Computed values

## α-cristobalite SiO2(101) with 4.9 single silanols per nm², etch step (*O)SiF2(CH3) + HF(g) + NH3(g) → *OH + NH3(g) + SiF3(CH3)(g) (HF breaking the last Si-O back bond, with NH3 as the proton's relay), 1.63 nm² cell
RPBE//r2SCAN+rVV10 results
remark: r2SCAN+rVV10 missed its lab check on barriers; a barrierless path may exist; a higher saddle may lie on the way; the saddle covers only a later part of the step
transition-state energy (relative to the separated reactants): -0.20 eV